DFT results

Crystal & System & Method & Remark & Result \\
\hline
Al(N(CH3)2)2Br/Al3Ta(110) (Al-terminated) & - & rev-vdW-DF2 & this method missed its lab check & adsorption energy (negative if bound) -3.15 eV; formation energy (against Al(s), HBr(g), CH4(g), NH3(g) and H2(g)) -0.96 eV \\
CH2NH adsorbed on the Si-terminated HfSi(210) surface (b < c < a) & - & optB88-vdW//rev-vdW-DF2 & the same calculation in rev-vdW-DF2 missed its lab check on binding energies & harmonic free energy of adsorption at 10 Pa (200 °C) -0.51 eV; harmonic free energy of adsorption at 10 Pa (300 °C) -0.24 eV; harmonic free energy of adsorption at 10 Pa (400 °C) 0.03 eV \\
molecular H2 at an interstitial site in a-Ga2O3 & average over void-adjacent sites, EF = EC, referenced to gas-phase H2 & HSE06 (relaxed in HSE06) & a learned potential made the glass; not checked against measurements & formation energy (charge 0, where H2 stays whole) 0.22 eV \\
amorphous In-Ga-Zn-O (In:Ga:Zn = 2:1:1) & Zn atom (bonded to 5 O at 1.95 to 2.44 Å), defect-free, melt-quenched sample 2 & LAK on r2SCAN geometries & such values missed their lab check; a learned potential made the glass; the sign means little, as η is near 1 & quadrupole coupling C_Q of ⁶⁷Zn 27.0 MHz \\